DFT results

Compound	Symmetry	Theory	Remark	Result
orthorhombic potassium ruthenate(210) surface	Pnma	r2SCAN	perhaps lowered by a distortion	surface energy 0.32 J/m²
rhombohedral La2MgNi9	R3m	r²SCAN, from the Fermi surface	-	mean plasma frequency 2.18 eV
rhombohedral OPTbZn(0001) surface	R-3m	HSE06, as a correction to r²SCAN+rVV10	4f levels left out	ionisation energy by HSE06 4.52 eV; electron affinity by HSE06 at the most stable face 2.46 eV
monoclinic Bi12CuIn3O28	C2	r2SCAN	-	formation energy -1.20 eV per atom